| compound | symmetry | system | method | remark | result | experimental value |
|---|---|---|---|---|---|---|
| IrZn15 | P-6m2 | cadmium incorporated on the zinc sublattice (site 1 of 5), 1 in every 45 substituted | r2SCAN+SOC | doubtful: it includes the strain energy of another functional's geometry | energy of substitution 0.45 eV | - |
| Hf2SnS4Se2 | P-3m1 | P substituting for Se, 1 in 8 | optB88-vdW | doubtful: the moment doesn't fit the electron count, so bands are partly filled on this k-mesh | net spin magnetization integrated over the cell 0.779 Bohr magnetons; largest local magnetic moment (spin contribution) 0.110 Bohr magnetons | - |
| SiO2 | Ibam | - | PBEsol+SOC | - | theoretical largest energy gap near the Fermi level 5.683 eV; theoretical HOMO-LUMO gap 5.683 eV | SiO2 (amorphous, fused silica): band gap 8.9 eV |
| Ga4NP2As | Cm | - | r2SCAN meta-GGA | - | lattice parameter a 6.487 Å; cell length b 3.745 Å; lattice parameter c 24.51 Å | - |
| Mg3Gd | Fm-3m | neutral gadolinium monovacancy, 32-atom cell, Mg-rich growth conditions | r2SCAN meta-GGA | not the ground state | ΔEf 0.28 eV | - |
| Zr6IrBiSb | P-6 | - | TM | - | density of states N(E) averaged over approximately EF ± 0.4 eV 0.793 states/eV per atom; formation energy referenced to the P-62m phases of Zr6IrSb2 and Zr6IrBi2 -1.226 meV per atom | - |
| NaBa4CuC2O10 | I-42m | neutral O vacancy (site 1 of 3), 36-atom cell, from the pure elements | r2SCAN+rVV10 | - | ΔEf 5.03 eV | - |
| HgZn5Se3Te3 | Cm | neutral zinc monovacancy (site 4 of 5), cell size N_atoms = 36 | HSE06 hybrid DFT | - | theoretical largest energy gap near the Fermi level 1.282 eV; theoretical HOMO-LUMO gap 0.000 eV | - |
| Zr5ZnSn3 | P6_3/mcm | gold incorporated on the zinc sublattice, 1 in every 4 substituted | HSE06 hybrid DFT | - | density of states N(E) averaged over approximately EF ± 0.4 eV 0.583 states/eV per atom | - |
| Zr3TiN4 | I4/mmm | (100) face, film 9.0 angstroms in thickness | r2SCAN+SOC | - | WF 2.04 eV | - |
| CuGa2AsTe2 | I-4m2 | (100) face, film 4.2 angstroms in thickness | r2SCAN meta-GGA | - | conduction band minimum below the vacuum level 3.79 eV | - |
| CaCu2GeSe4 | I-42m | (100) face, film 9.1 angstroms in thickness | HSE06 hybrid DFT | - | theoretical lowest direct bandgap 1.860 eV | - |
| TiMnO4 | P2_1/c | neutral titanium on the manganese site, cell size N_atoms = 36 | r2SCAN meta-GGA | - | theoretical largest energy gap near the Fermi level 1.153 eV; theoretical HOMO-LUMO gap 1.153 eV | - |
| CaAgSb | Pnma | (010) face, film 6.8 angstroms in thickness | DFT-LDA | - | E_vac − E_VBM 4.46 eV | - |
| Ba2CuP2O8 | - | (001) film, about 13 Å thick | r2SCAN meta-GGA | not the ground state | theoretical VBM–CBM gap 1.36 eV | - |
| zinc-blende beryllium selenide | F-43m | silver incorporated on the beryllium sublattice, 1 in every 27 substituted | HSE06 hybrid DFT | - | theoretical largest energy gap near the Fermi level 2.669 eV; largest local magnetic moment (spin contribution) 0.146 Bohr magnetons | undoped BeSe (F-43m): band gap 4.0 eV |
| TiNiSb | F-43m | (110) face, film 6.2 angstroms in thickness | vdW-DF-C09 | - | density of states N(E) averaged over approximately EF ± 0.2 eV 0.736 states/eV per atom | - |
| Hf6Sn2Ge | - | thin (10-10)-oriented layer, around 13 Å in thickness, indices relative to the ordered structure's axes, outermost Sn exchanged for Pb | SCAN+rVV10 | - | density of states N(E) averaged over approximately EF ± 0.2 eV 0.791 states/eV per atom | - |
| YCo2BGe | - | thin (100)-oriented layer, around 7 Å in thickness, indices relative to the ordered structure's axes, outermost Co exchanged for Cu | HSE06 hybrid DFT | - | WF 3.38 eV | - |
| Sn3Ge2Si3 | P3m1 | neutral interstitial germanium, cell size N_atoms = 32 | HSE06 hybrid DFT | - | theoretical HOMO-LUMO gap 0.000 eV | - |
| GaAl6P7 | R3 | neutral aluminum monovacancy (site 2 of 2), 28-site supercell, all Δμ = 0 relative to the elemental phases | HSE06 hybrid DFT | doubtful: it includes the strain energy of another functional's geometry | ΔEf 5.70 eV | - |
| Ca6AuAg | I4/mmm | (100) surface, 10.4 Å film | optB88-vdW | - | theoretical VBM–CBM gap 0.00 eV | - |
| Hf4NbC5 | C2/m | neutral Hf vacancy (site 2 of 2), 30-atom cell, from the pure elements | TM | doubtful: it includes the strain energy of another functional's geometry | ΔEf 8.82 eV | - |
| Ba3LaAu4 | P4/mmm | - | r2SCAN meta-GGA | - | lattice parameter a 3.921 Å; lattice parameter c 15.86 Å | - |